InGaZnO4 in a low-density amorphous state at 4.75 g/cm³, O atom (neighbours Ga at 1.85 Å (which has 4 O), Zn at 1.99 Å (4 O), In at 2.07 Å (5 O)), defect-free, melt-quenched sample 4, broadened by 1 eV, energy scale aligned to the experimental peak of ZnO
functional: r2SCAN with half a core hole
remark: not checked against measurements; a learned potential made the glass
peak cross-section of the O K-edge absorption (1st of 3 peaks): 0.90 Mb
peak cross-section of the O K-edge absorption (2nd of 3 peaks): 0.80 Mb
peak cross-section of the O K-edge absorption (3rd of 3 peaks): 0.96 Mb